First-principles data

| crystal | case | method | result |
|---|---|---|---|
| transition state of the gas-phase ligand exchange Pt(CH2CHCH2)2 + SiH3N(CH3)2 → Pt(CH2CHCH2)(N(CH3)2) + SiH3CH2CHCH2 | singlet path, step 2 of 2 | ωB97X-D3(BJ) | Pt–C distance (bond broken in the reaction) 3.07 Å; Mayer bond order of the Pt–C bond broken in the reaction 0.17; Si–N distance (bond broken in the reaction) 3.27 Å; Mayer bond order of the Si–N bond broken in the reaction 0.03; Pt–N separation for the bond created by the reaction 1.94 Å; MBO(Pt–N) for the bond formed during the reaction 0.92 |
| an intermediate of the gas-phase ligand exchange PtH2(CH3)Cp + AlH3 → PtH3Cp + AlH2(CH3) | singlet, with both the old and the new bonds | ωB97X-D3(BJ) | Pt–C distance (bond broken in the reaction) 2.32 Å; Mayer bond order of the Pt–C bond broken in the reaction 0.34; Al–H distance (bond broken in the reaction) 1.88 Å; Mayer bond order of the Al–H bond broken in the reaction 0.28; Pt–H separation for the bond created by the reaction 1.63 Å; MBO(Pt–H) for the bond formed during the reaction 0.58 |
| ligand redistribution Pt(CH2CHCH2)2(g) + Ga(CH3)3(g) → Pt(CH2CHCH2)(CH3)(g) + Ga(CH2CHCH2)(CH3)2(g) | - | ωB97X-D3(BJ) | Pt–C interatomic distance for the bond that reacts in the first reactant 2.11 Å; Mayer bond order of the reacting Pt-C bond in the first reactant 1.77; Pt partial charge in the first reactant (Hirshfeld scheme) 0.27 e; R_Ga–C (reacting bond in reactant 2) 1.97 Å; Mayer bond order of the reacting Ga-C bond in the second reactant 1.03; Hirshfeld charge at the Ga center of the second reactant 0.52 e |